InGa2Sb3 (Imm2) by mBJ => conduction-band effective mass 0.03 m_e
Cs2LiLuCl6 (R-3m) by mBJ => conduction-band effective mass 1.61 m_e
Sr2ZrHfO6 (P4mm, no. 99) by vdW-DF-C09 => conduction-band effective mass 0.56 m_e
ScTaO4 (Cmmm), on the lattice of AlTaO4 by PBE (remark: doubtful) => conduction-band effective mass 0.73 m_e
Bi2SeTe2, sheet, -2% uniaxial strain in its plane, at right angles to a shortest lattice vector by r2SCAN => conduction-band effective mass 0.12 m_e
In4AlP5 (R3m), +1% uniaxial strain along [0001] by PBEsol => conduction-band effective mass 0.07 m_e
KNaH2Te2 (Pm), +1.2% uniaxial strain along [010] by PBE => conduction-band effective mass 0.31 m_e
Zn3SSe2 (Cmc2_1, no. 36), under biaxial strain of -4.5% in the (100) plane, other dimensions fixed by r2SCAN => conduction-band effective mass 0.16 m_e